Calculated properties

## PtCrO2 (C2/m, No. 12), +3.6% strain along the [001] axis, no transverse cell relaxation
DFT (PBEsol) results
DOS within ~0.4 eV of E_F: 0.247 states/eV per atom
largest local magnetic moment (spin contribution): 2.557 μ_B
strain energy E_s: 24.40 meV per atom
axial stress under uniaxial loading (tensile positive): 19.61 GPa

## ordered Ta0.5Nb0.5N (C2/m, No. 12), external pressure of 3 GPa
r2SCAN meta-GGA results
lattice parameter a: 10.33 angstrom
unit-cell edge length b: 3.087 angstrom
lattice parameter c: 5.442 angstrom
theoretical density: 11.69 g/cm³
avg. NN distance r_NN: 2.136 angstrom
shortest center-to-vertex distance in the Ta coordination polyhedron: 2.063 angstrom

## NiMn (Amm2)
r2SCAN+rVV10 results
net spin moment: 0.0 Bohr magnetons per atom

## AlHf2NbO8 (I-4)
r2SCAN meta-GGA results
volume: 11 Å³/atom

## In4BP4As (Imm2, No. 44)
SCAN results
remark: doubtful: the gap is so narrow that the bands may be inverted
m_e*: 0.10 mₑ

## ordered Sn0.25Ge0.75Te0.25Se0.75 (Pm, No. 6), +0.8% isotropic strain within the (001) plane
rVV10 results
remark: doubtful
m_e*: 0.39 mₑ

## ordered Hf0.25Zr0.25Ti0.5Si2 (Cm, No. 8)
DFT-LDA results
DOS within ~0.4 eV of E_F: 0.277 states/eV per atom

## CoAl (cobalt aluminide) (P2_13, No. 198)
DFT (PBE) results
lowest q = 0 optical phonon frequency ν_opt (minus sign if imaginary): 138.2 cm-1

## RuCo2NiSi8 (Cmmm, No. 65), +2% biaxial (001) strain at constant perpendicular cell length
DFT-LDA results
DOS within ~0.4 eV of E_F: 0.370 states/eV per atom

## CsRbSnBr2Cl4 (I-4m2), +4.5% shear strain between [100] and [001]
DFT-LDA results
theoretical energy band gap: 1.8 eV

## CoCuIn (P3m1)
MACE-MPA-0 (machine-learned potential) results
elastic constant C44: 32.78 GPa
Hill-averaged Poisson ratio: 0.398
longitudinal wave velocity of the polycrystalline aggregate: 4.116 km s⁻¹
isotropic aggregate V_S: 1.694 km s⁻¹
Debye characteristic temperature from elastic data: 233.6 K

## rutile SnO2 (P42/mnm)
DFT (PBE) results
lowest q = 0 optical phonon frequency ν_opt (minus sign if imaginary): 110.1 cm-1